Computed values

Compound	Space group	Functional	Result
NaMnS2	Pmn21	r2SCAN meta-GGA	mean Bader basin volume (Na) 9.1 Å³; mean Bader basin volume (Mn) 10.7 Å³; mean Bader basin volume (S) 28.1 Å³
Ru$_{2}$Sc$_{3}$	I4/mmm, no. 139	r2SCAN meta-GGA	mean Bader basin volume (Sc) 12.2 Å³; mean Bader basin volume (Ru) 27.6 Å³
Y3PdSn3	C2/m	r2SCAN meta-GGA	mean Bader basin volume (Y) 17.7 Å³; mean Bader basin volume (Pd) 24.8 Å³; mean Bader basin volume (Sn) 33.1 Å³
BaPdSn2	Cmcm	r2SCAN meta-GGA	mean Bader basin volume (Ba) 27.8 Å³; mean Bader basin volume (Pd) 24.5 Å³; mean Bader basin volume (Sn) 30.0 Å³
Au$_{2}$FeSc$_{3}$	P4/mmm, no. 123	r2SCAN meta-GGA	mean Bader basin volume (Sc) 11.2 Å³; mean Bader basin volume (Fe) 22.5 Å³; mean Bader basin volume (Au) 27.2 Å³
SnIn$_{3}$O$_{6}$	R$\bar{3}$, no. 148	r2SCAN meta-GGA	mean Bader basin volume (In) 13.7 Å³; mean Bader basin volume (Sn) 10.7 Å³; mean Bader basin volume (O) 13.9 Å³
Ba2La3Sn4	P21/c	r2SCAN meta-GGA	mean Bader basin volume (Ba) 31.4 Å³; mean Bader basin volume (La) 27.6 Å³; mean Bader basin volume (Sn) 45.7 Å³
La5Si3	P63/mcm	r2SCAN meta-GGA	mean Bader basin volume (La) 27.0 Å³; mean Bader basin volume (Si) 35.0 Å³